Computed values

trigonal Al5 Ni1 (P-3m1)
functional: EAM (force field)
average volume per atom: 15.8 Å³/atom